Simulation summary

B<sub>2</sub>NP (P-4m2) was studied in PBEsol (remark: doubtful: the gap is so narrow that the bands may be inverted), where its mean electron mass equals 0.23 m_e. Within HSE06, Ge<sub>2</sub>NiF<sub>6</sub> (P-3) is found to have a mean electron mass of 1.97 m_e. ScAuS<sub>2</sub> (R3m) was studied in AM05, where its mean electron mass equals 0.44 m_e. Cd<sub>2</sub>HgBeS<sub>4</sub> (R3m) was studied in HSE06, where its mean electron mass equals 0.18 m_e. Hf2ZrSSe5 (P3m1) was studied in OFR2, where its mean electron mass equals 0.52 m_e. YTeBr (Pmmn) was studied in SOGGA11, where its mean electron mass equals 1.89 m_e. Within SOGGA11, B<sub>3</sub>N<sub>2</sub>P (Imm2) is found to have a mean electron mass of 0.25 m_e. Na<sub>3</sub>InI<sub>5</sub>Cl (P1) was studied in r2SCAN+D3(BJ)-ATM, where its mean electron mass equals 0.66 m_e.